monoclinic HfO2 (space group P21/c), Ba on Hf's site next to interstitial H, net spin 0 μB at charge +1 and 1 μB at charge 0 by DD-r²SCAN (remark: one charge is never the lowest (negative U); such values missed their lab check) -> effective harmonic phonon energy of the q = +1 potential energy curve in the +1/0 configuration coordinate diagram 47 meV, energy released on relaxing charge state 0 from the equilibrium geometry of charge state +1 to its own 4.15 eV, S (q = 0, from the q = +1 geometry) 130, effective harmonic phonon energy of the q = 0 potential energy curve in the +1/0 configuration coordinate diagram 31 meV
rhombohedral AlLaO3, magnesium incorporated on the aluminum sublattice, net spin 2 μB at charge +1 and 1 μB at charge 0 by DD-r²SCAN (remark: such values missed their lab check) -> effective harmonic phonon energy of the q = +1 potential energy curve in the +1/0 configuration coordinate diagram 28 meV, energy released on relaxing charge state 0 from the equilibrium geometry of charge state +1 to its own 1.42 eV, S (q = 0, from the q = +1 geometry) 36, effective harmonic phonon energy of the q = 0 potential energy curve in the +1/0 configuration coordinate diagram 34 meV, FWHM at 0 K of the luminescence from electron capture by a centre of charge +1 0.63 eV
β-Si3N4 (space group P63/m), Al on Si's site next to Si on N's site, on the N site with 3 Si neighbours at a mean 1.73 Å, net spin 1 μB at charge +3 and 0 μB at charge +2, in a metastable form at charge +3 by r²SCAN (remark: it has rearranged away from the named sites; one charge is never the lowest (negative U); one charge would lose its carrier to a band; such values missed their lab check) -> effective harmonic phonon energy of the q = +3 potential energy curve in the +3/+2 configuration coordinate diagram 49 meV, energy released on relaxing charge state +2 from the equilibrium geometry of charge state +3 to its own 0.87 eV, S (q = +2, from the q = +3 geometry) 14, effective harmonic phonon energy of the q = +2 potential energy curve in the +3/+2 configuration coordinate diagram 55 meV, FWHM at 0 K of the luminescence from electron capture by a centre of charge +3 0.60 eV
monoclinic ZrO2 (space group P21/c), Y on Zr's site, net spin 2 μB at charge +1 and 1 μB at charge 0, in a metastable form at charge +1 by DD-r²SCAN (remark: the same atoms are lower as another defect; such values missed their lab check) -> effective harmonic phonon energy of the q = +1 potential energy curve in the +1/0 configuration coordinate diagram 34 meV, energy released on relaxing charge state 0 from the equilibrium geometry of charge state +1 to its own 1.30 eV, S (q = 0, from the q = +1 geometry) 31, effective harmonic phonon energy of the q = 0 potential energy curve in the +1/0 configuration coordinate diagram 37 meV, FWHM at 0 K of the luminescence from electron capture by a centre of charge +1 0.58 eV
wurtzite GaN, complex of boron incorporated on the gallium sublattice and lithium incorporated on the gallium sublattice, net spin 1 μB at charge -1 and 0 μB at charge -2 by r²SCAN (remark: such values missed their lab check) -> effective harmonic phonon energy of the q = -1 potential energy curve in the -1/-2 configuration coordinate diagram 39 meV, energy released on relaxing charge state -2 from the equilibrium geometry of charge state -1 to its own 0.71 eV, S (q = -2, from the q = -1 geometry) 13, effective harmonic phonon energy of the q = -2 potential energy curve in the -1/-2 configuration coordinate diagram 49 meV, FWHM at 0 K of the luminescence from electron capture by a centre of charge -1 0.48 eV
ordered Hf0.5Zr0.5O2 (space group Pc), aluminum incorporated on the hafnium sublattice, net spin 1 μB at charge 0 and 0 μB at charge -1 by r²SCAN (remark: the same atoms are lower as another defect; such values missed their lab check) -> effective harmonic phonon energy of the q = 0 potential energy curve in the 0/-1 configuration coordinate diagram 28 meV, energy released on relaxing charge state -1 from the equilibrium geometry of charge state 0 to its own 1.30 eV, S (q = -1, from the q = 0 geometry) 31, effective harmonic phonon energy of the q = -1 potential energy curve in the 0/-1 configuration coordinate diagram 37 meV, FWHM at 0 K of the luminescence from electron capture by a centre of charge 0 0.58 eV
rutile O2Sn, yttrium incorporated on the tin sublattice, net spin 1 μB at charge 0 and 0 μB at charge -1 by HISS (remark: such values missed their lab check) -> effective harmonic phonon energy of the q = 0 potential energy curve in the 0/-1 configuration coordinate diagram 27 meV, energy released on relaxing charge state -1 from the equilibrium geometry of charge state 0 to its own 1.46 eV, S (q = -1, from the q = 0 geometry) 42, effective harmonic phonon energy of the q = -1 potential energy curve in the 0/-1 configuration coordinate diagram 31 meV, FWHM at 0 K of the luminescence from electron capture by a centre of charge 0 0.55 eV
zircon-type O4SiZr, zirconium vacancy, net spin 1 μB at charge -1 and 0 μB at charge -2 by r²SCAN (remark: one charge is never the lowest (negative U); such values missed their lab check) -> effective harmonic phonon energy of the q = -1 potential energy curve in the -1/-2 configuration coordinate diagram 33 meV, energy released on relaxing charge state -2 from the equilibrium geometry of charge state -1 to its own 1.12 eV, S (q = -2, from the q = -1 geometry) 20, effective harmonic phonon energy of the q = -2 potential energy curve in the -1/-2 configuration coordinate diagram 49 meV, FWHM at 0 K of the luminescence from electron capture by a centre of charge -1 0.64 eV
cubic O3Sc2, aluminum incorporated on the scandium sublattice, on the Sc site with 6 O neighbours at a mean 2.12 Å, net spin 1 μB at charge +1 and 0 μB at charge 0, in a metastable form at charge +1 by HSE06 (remark: such values missed their lab check) -> effective harmonic phonon energy of the q = +1 potential energy curve in the +1/0 configuration coordinate diagram 40 meV, energy released on relaxing charge state 0 from the equilibrium geometry of charge state +1 to its own 1.41 eV, S (q = 0, from the q = +1 geometry) 26, effective harmonic phonon energy of the q = 0 potential energy curve in the +1/0 configuration coordinate diagram 49 meV, FWHM at 0 K of the luminescence from electron capture by a centre of charge +1 0.66 eV
wurtzite OZn (space group P6_3mc), selenium incorporated on the oxygen sublattice, net spin 0 μB at charge +2 and 1 μB at charge +1 by HSE06 (remark: one vibration describes it poorly; such values missed their lab check) -> effective harmonic phonon energy of the q = +2 potential energy curve in the +2/+1 configuration coordinate diagram 41 meV, effective harmonic phonon energy of the q = +1 potential energy curve in the +2/+1 configuration coordinate diagram 29 meV
sphalerite-type CdTe, tellurium interstitial, net spin 0 μB at charge +2 and 1 μB at charge +1 by DD-r²SCAN (remark: the same atoms are lower as another defect; one vibration describes it poorly; such values missed their lab check) -> effective harmonic phonon energy of the q = +2 potential energy curve in the +2/+1 configuration coordinate diagram 11 meV, S (q = +1, from the q = +2 geometry) 120, effective harmonic phonon energy of the q = +1 potential energy curve in the +2/+1 configuration coordinate diagram 8 meV, FWHM at 0 K of the luminescence from electron capture by a centre of charge +2 0.18 eV
beta-Ga2O3 (space group C2/m), interstitial H next to interstitial O, net spin 1 μB at charge +2 and 0 μB at charge +1 by r²SCAN (remark: the pair isn't bound at some charges; such values missed their lab check) -> effective harmonic phonon energy of the q = +2 potential energy curve in the +2/+1 configuration coordinate diagram 26 meV, energy released on relaxing charge state +1 from the equilibrium geometry of charge state +2 to its own 1.54 eV, S (q = +1, from the q = +2 geometry) 36, effective harmonic phonon energy of the q = +1 potential energy curve in the +2/+1 configuration coordinate diagram 39 meV, FWHM at 0 K of the luminescence from electron capture by a centre of charge +2 0.59 eV